Calculated properties

Calculations on a surface Co atom (bonded to 9 Co, and to Cl of the adsorbate; level with the adsorbate-free surface's top heavy atom; one of 3 alike) beside the adsorbed product of the step HfCl4 → HfCl3* + Cl* on clean (0001) surface of cobalt (coverage 1.19 per nm²) with PBEsol ΔSCF on r2SCAN+rVV10 geometries (remark: its lab check passed, but had no case like this; its calibration, in a metal, may not carry over; the product may have lower forms; about the mean of a spin-split line) yield a Co 2p3/2 binding energy (referenced to the Fermi level, calibrated to one measured line) of 778.15 eV. Calculations on a surface Co atom (bonded to H and 7 Si, and to B of the adsorbate; 0.4 Å below the adsorbate-free surface's top heavy atom) beside reacted B2H6 (split into B2H5 (on Co and Si) and H (on Co)) on CoSi2(111) (bare, Si-Co-Si termination) (coverage 0.91 per nm²) with RPBE ΔSCF on r2SCAN+rVV10 geometries (remark: its lab check passed, but had no case like this; its calibration, in a metal, may not carry over; other products may be lower) yield a Co 2p3/2 binding energy (referenced to the Fermi level, calibrated to one measured line) of 778.63 eV.